[r2SCAN+rVV10] clean InN(0001)-(2×2) with In adatoms, neutral C atom on N's site, 1.30 nm² cell (remark: its electronic state is in doubt; the polar slab has an unscreened field): mean length of the C atom's bonds to the host (in the fourth atomic layer) = 2.18 Å